Calculated properties

PtCuAl₃ intermetallic (I4mm)
functional: PET-OMat-S (machine-learned potential)
remark: without LO-TO splitting
highest Γ-point phonon frequency: 401 cm⁻¹

ordered Si₀.₅Sn₀.₅ (F4̄3m), biaxially strained by -0.75% in the (111) plane
functional: PET-OMat-S (machine-learned potential)
remark: without LO-TO splitting
highest Γ-point phonon frequency: 342 cm⁻¹

ScAg₂AsS₄ (P2/m)
functional: PET-MAD-S 1.6+D3(BJ) (machine-learned potential)
remark: without LO-TO splitting
highest Γ-point phonon frequency: 297 cm⁻¹

BaLaFeSnO₆ (Pc)
functional: DFT-PBEsol
remark: not the ground state; without LO-TO splitting
highest Γ-point phonon frequency: 654 cm⁻¹

magnesium manganese oxide (Mg₃MnO₄) (Cmmm)
functional: MACE-MPA-0 (machine-learned potential)
remark: not the ground state; without LO-TO splitting
highest Γ-point phonon frequency: 525 cm⁻¹

titanium chromium carbide (Ti₂Cr₂C₃) (R3m)
functional: MACE-MPA-0 (machine-learned potential)
remark: without LO-TO splitting
highest Γ-point phonon frequency: 571 cm⁻¹

PdHg₆ intermetallic (R3̄m)
functional: PET-OMat-S (machine-learned potential)
remark: without LO-TO splitting
highest Γ-point phonon frequency: 127 cm⁻¹

UAl₃ intermetallic (Pm3̄m), +2.25% strain along the [001] axis, no transverse cell relaxation
functional: DFT-HSE06
remark: not the ground state; doubtful; without LO-TO splitting
highest Γ-point phonon frequency: 260 cm⁻¹

WCu₃Ni₄ intermetallic (I4/mmm)
functional: EAM (force field)
remark: without LO-TO splitting
highest Γ-point phonon frequency: 301 cm⁻¹

titanium gallium nitride (Ti₆Ga₂N) (Fm3̄m)
functional: MACE-MPA-0 (machine-learned potential)
remark: without LO-TO splitting
highest Γ-point phonon frequency: 372 cm⁻¹

FrK₂AgAu₂Sb₂ (C2/m)
functional: PET-MAD-S 1.6+D3(BJ) (machine-learned potential)
remark: without LO-TO splitting
highest Γ-point phonon frequency: 194 cm⁻¹

Mg₂SnS₂Te (I4/mmm)
functional: PET-MAD-S 1.6 (machine-learned potential)
remark: without LO-TO splitting
highest Γ-point phonon frequency: 334 cm⁻¹